Computed values

1T-TiSe2 [P-3m1] by r²SCAN+D3(BJ) => lattice constant a 3.534 Å, lattice constant c 6.041 Å; vs observed: a = 3.535 Å (CdI2 type)
In2Pt4YCa(11-20) [P-6m2], 6.8 Å film by DFT-PBEsol (remark: doubtful) => density of states within about 0.2 eV of the Fermi level 0.395 states/eV per atom